Simulation summary

trigonal Ga7AlSe7S [#156], gallium-site mercury (site 4 of 7), 1 in 21 by r2SCAN+D3(BJ) => lattice constant a 3.755 Å, lattice constant c 31.66 Å, mean distance from the doped site to its 4 nearest neighbours 2.610 Å, change in volume per atom -0.142 %
orthorhombic HfPd [#63], palladium-site silver, 1 in 12 by r2SCAN => lattice constant a 3.297 Å, lattice constant b 10.34 Å, lattice constant c 4.364 Å, mean distance from the doped site to its 9 nearest neighbours 2.868 Å, change in volume per atom 0.560 %
CdZn5Se6 [Cm], P substituting for Se (site 1 of 6), 1 in 18 by r2SCAN => lattice constant a 15.07 Å, lattice constant b 4.014 Å, lattice constant c 9.689 Å, mean distance from the doped site to its 4 nearest neighbours 2.322 Å, change in volume per atom -0.890 %
MgVCo2 [P4/mmm] by r2SCAN => lattice constant a 2.893 Å, lattice constant c 6.179 Å, density 6.202 g/cm³, mean distance to the nearest neighbour 2.500 Å, shortest distance between two atoms 2.430 Å
tetragonal La2ScRh4P3 [#115] by r2SCAN => lattice constant a 4.036 Å, lattice constant c 10.86 Å
tetragonal Nb5Se4 [#87], niobium-site yttrium (7-fold site), 1 in 15 by r2SCAN => lattice constant a 9.993 Å, lattice constant c 3.507 Å, mean distance from the doped site to its 7 nearest neighbours 2.820 Å, change in volume per atom 2.719 %
monoclinic CaGa4O7 [#15], gallium-site beryllium (site 2 of 2), 1 in 8 by r2SCAN => lattice constant a 12.94 Å, lattice constant b 9.070 Å, lattice constant c 5.531 Å, mean distance from the doped site to its 4 nearest neighbours 1.664 Å, change in volume per atom -3.253 %
trigonal Hf3S3Se2Te [#156] by r2SCAN+D3(BJ) => lattice constant a 3.720 Å, lattice constant c 18.48 Å
tetragonal CsRbMg2Bi2 [#99] by r2SCAN => lattice constant a 5.009 Å, lattice constant c 8.980 Å
monoclinic SiGe [#8], silicon-site phosphorus (next to 3 Ge and 1 Si), 1 in 18 by r2SCAN => lattice constant a 12.98 Å, lattice constant b 3.915 Å, lattice constant c 5.550 Å, mean distance from the doped site to its 4 nearest neighbours 2.391 Å, change in volume per atom -0.468 %
trigonal InAlSbAs [#156] by HSE06 => lattice constant a 4.329 Å, lattice constant c 7.104 Å, density 4.874 g/cm³, mean distance to the nearest neighbour 2.564 Å, shortest distance between two atoms 2.471 Å
triclinic NaTePO5 [#2] by HSE06 => lattice constant a 5.796 Å, lattice constant b 6.564 Å, lattice constant c 7.001 Å
trigonal manganese(II) fluorosulfate [#147] by r2SCAN+rVV10 => lattice constant a 5.098 Å, lattice constant c 6.666 Å
orthorhombic La5Ru2Sn [#69] by PBEsol => lattice constant a 11.18 Å, lattice constant b 11.18 Å, lattice constant c 14.00 Å
tetragonal Ta3NbRu4 [#123], ruthenium-site nickel (site 1 of 4), 12.5% Ni by r2SCAN => lattice constant a 3.052 Å, lattice constant c 26.89 Å, mean distance from the doped site to its 13 nearest neighbours 2.810 Å, change in volume per atom -1.138 %
hexagonal Mg2Cu3Zn [#194], zinc-site aluminum, 1 in 6 by r2SCAN => lattice constant a 5.034 Å, lattice constant c 7.888 Å, mean distance from the doped site to its 6 nearest neighbours 2.466 Å, change in volume per atom 0.198 %
orthorhombic distrontium stannate [#64], tin-site palladium, 1 in 4 by r2SCAN => lattice constant a 5.677 Å, lattice constant b 12.52 Å, lattice constant c 5.753 Å, mean distance from the doped site to its 6 nearest neighbours 2.008 Å, change in volume per atom -1.793 %
Ti4Fe5Al [P4/mmm] by r2SCAN => lattice constant a 2.924 Å, lattice constant c 14.54 Å
cubic NaPt3O4 [#223], platinum-site palladium, 1 in 12 by r2SCAN => lattice constant a 5.698 Å, mean distance from the doped site to its 4 nearest neighbours 2.022 Å, change in volume per atom -0.109 %
wurtzite-stannite Cu2CdSiS4, cadmium-site mercury, 1 in 4 by r2SCAN => lattice constant a 7.609 Å, lattice constant b 6.443 Å, lattice constant c 6.247 Å, mean distance from the doped site to its 4 nearest neighbours 2.572 Å, change in volume per atom 0.156 %
monoclinic PbSnSTe [#11] by HSE06 => lattice constant a 7.559 Å, lattice constant b 4.360 Å, lattice constant c 7.670 Å, density 6.788 g/cm³, mean distance to the nearest neighbour 2.899 Å, β of the conventional cell 110.0 °
trigonal Mg2CdZnO4 [#156] by r2SCAN => lattice constant a 3.325 Å, lattice constant c 10.75 Å
La3NiAl5 [P-62m], Sn substituting for Al (6-fold site), 6.67% Sn by r2SCAN => lattice constant a 7.269 Å, lattice constant c 4.536 Å, mean distance from the doped site to its 6 nearest neighbours 2.951 Å, change in volume per atom 1.087 %
rhombohedral Mg2AlBiO6 [#146], aluminum-site indium, 1 in 4 by r2SCAN => lattice constant a 5.206 Å, lattice constant c 13.93 Å, mean distance from the doped site to its 6 nearest neighbours 2.134 Å, change in volume per atom 2.910 %
orthorhombic CoPd2Cu3Sn2 [#47] by PBEsol => lattice constant a 3.830 Å, lattice constant b 3.829 Å, lattice constant c 7.715 Å, density 10.27 g/cm³, mean distance to the nearest neighbour 2.700 Å, mean distance from Co to its 12 nearest neighbours 2.713 Å
TaW2SnS8 [Cm] by r2SCAN+D3(BJ) => lattice constant a 12.38 Å, lattice constant b 3.295 Å, lattice constant c 11.64 Å, density 6.546 g/cm³, mean distance to the nearest neighbour 2.440 Å, β of the conventional cell 99.17 °
monoclinic Sr2Pd2In3 [#12] by r2SCAN => lattice constant a 11.20 Å, lattice constant b 4.481 Å, lattice constant c 7.929 Å, density 6.883 g/cm³, mean distance to the nearest neighbour 2.866 Å, β of the conventional cell 117.4 °
Bi2Te3-type indium sesquitelluride [#166], indium-site cadmium, 1 in 14 by r2SCAN+D3(BJ) => lattice constant a 4.282 Å, lattice constant c 28.87 Å, mean distance from the doped site to its 6 nearest neighbours 3.028 Å, change in volume per atom -0.940 %
tetragonal Ge4Si [#141] by r2SCAN => lattice constant a 3.979 Å, lattice constant c 28.04 Å
MoSi2-type Cr2Al by r2SCAN => lattice constant a 2.929 Å, lattice constant c 8.641 Å; vs expt.: a = 3.01 Å (MoSi2 type)
Y5HfP6 [C2/m], As substituting for P (site 1 of 2), 1 in 18 by r2SCAN => lattice constant a 6.864 Å, lattice constant b 11.88 Å, lattice constant c 6.863 Å, mean distance from the doped site to its 6 nearest neighbours 2.841 Å, change in volume per atom 0.437 %
B1 aluminium nitride, aluminum-site silver, 1 in 27 by HSE06 => lattice constant a 4.054 Å, mean distance from the doped site to its 6 nearest neighbours 2.135 Å, change in volume per atom 1.778 %